Computed values

WC run on CrRh4 (space group I4/m) finished: volume per atom = 13.4 Å^3/atom
rVV10 run on SbSeS (space group Cm) finished: volume per atom = 27.8 Å^3/atom